Calculated properties

| crystal | space group | case | theory | result |
|---|---|---|---|---|
| Au5Ba | P6/mmm | - | revTPSS | total magnetic moment per atom 0.00 μ_B/atom |
| ZnHg2Se3 | Cc | - | r2SCANh | formation enthalpy -0.49 eV per atom |
| RbCO2N5 | Cc | - | DFT (r2SCAN) | ε_STH − ε_VBM 2.00 eV; energy gain upon hole self-trapping 0.866 eV |
| LaNi2Si2 | I4/mmm | (001) surface | RPA, on RPBE's structures | hydrogen adsorption energy in the random phase approximation -0.11 eV; CO adsorption energy E_ads calculated within the random-phase approximation (RPA) -1.06 eV; adsorption energy difference (H minus CO) in the random phase approximation 0.96 eV |
| Ca2Cu2Ga | Immm | - | DFT (r2SCAN) | modulus of rigidity (G) 29 GPa; tensile modulus 74 GPa |
| In3HgZr2 | Cmmm | - | DFT (r2SCAN) | bulk modulus B0 93 GPa |
| ZnNiLa | P-62m | nonmagnetic calculation | DFT (r2SCAN) | mass per unit volume 7.38 g/cc; cohesive energy per atom 3.70 eV per atom; electronic DOS g(EF) 0.702 per eV per atom |
| Ga2GeI8 | C2/m | - | hybrid DFT (HSE06) | theoretical direct gap Eg^dir 2.98 eV |